At the r2SCAN with semicore states level, an O atom (bonded to 2 In and 2 Ga at 1.88 to 2.39 Å) in a-InGaZnO4 at a low density of 4.75 g/cm³ (sample 7, generated by quenching, no defect introduced) (remark: such values missed their lab check; a learned potential made the glass) shows a ¹⁷O QCC (C_Q) of 3.59 MHz. According to r2SCAN+rVV10, tetragonal ZrO2:Ti (P42/nmc, Ti at 6.25% of cations) (in-plane cell vectors of the polar phase's (111) plane scaled by +3% biaxial strain, own orientation of lowest energy, one special quasi-random Zr30Ti2O64 cell) (remark: the tetragonal cell is distorted, and is tetragonal only on average) has a theoretical density of 5.825 g cm⁻³ and an effective IR-active phonon frequency of 214 1/cm.